{"compound": "CoNi4", "space_group": "I4/m, no. 87", "method": "MEAM (force field)", "elastic stiffness coefficient c44 [GPa]": 127.2, "Hill-averaged Poisson ratio": 0.294, "polycrystalline P-wave velocity [km/s]": 5.977, "S-wave velocity of the polycrystalline material [km/s]": 3.227, "θD from the mean sound velocity [K]": 482.5}